Calculated properties

1. tetragonal Nb$_{2}$ReZn (#123): HSE06 hybrid DFT E$_{form}$ -0.15 eV/atom
2. V4Ir (C2/m): DFT-LDA (remark: doubtful: it includes the strain energy of another functional's geometry) E$_{form}$ -0.32 eV/atom
3. monoclinic GePbSTe (#8): r2SCAN meta-GGA E$_{form}$ -0.31 eV/atom
4. rhombohedral AlSbSnTe$_{4}$ (#160): optB88-vdW (remark: doubtful: it includes the strain energy of another functional's geometry) E$_{form}$ -0.26 eV/atom
5. Be2CdHgSe4 (I-4): DFT (PBEsol) E$_{form}$ -0.57 eV/atom
6. monoclinic CN$_{3}$NbTa$_{3}$ (#6): PET-OMAD-S (machine-learned potential) E$_{form}$ -1.13 eV/atom
7. rhombohedral H$_{6}$PdSr (#166): revTPSS E$_{form}$ -0.18 eV/atom
8. monoclinic Li$_{2}$SSe$_{3}$Tl$_{2}$ (#5): DFT-LDA (remark: doubtful: it includes the strain energy of another functional's geometry) E$_{form}$ -0.62 eV/atom
9. triclinic Al$_{2}$AsIn$_{2}$P$_{2}$Sb (#1): SOGGA E$_{form}$ -0.21 eV/atom
10. hexagonal GeMgSe$_{2}$ (#186): rVV10 E$_{form}$ -0.66 eV/atom
11. tetragonal Al$_{2}$As$_{2}$InN (#119): SCAN+rVV10 E$_{form}$ -0.47 eV/atom
12. cubic Cu$_{2}$InMg (#225): mBEEF E$_{form}$ -0.16 eV/atom
13. orthorhombic Al$_{2}$RhRu$_{2}$Ti (#65): optB88-vdW (remark: doubtful: it includes the strain energy of another functional's geometry) E$_{form}$ -0.83 eV/atom
14. Ag2S3 (Fdd2): DFT (PBEsol) E$_{form}$ 0.19 eV/atom
15. rhombohedral AlF$_{6}$Sb (#148): vdW-DF2 E$_{form}$ -3.15 eV/atom
16. tetragonal Ag$_{4}$Br$_{5}$Li (#87): DFT (PBEsol) E$_{form}$ -0.63 eV/atom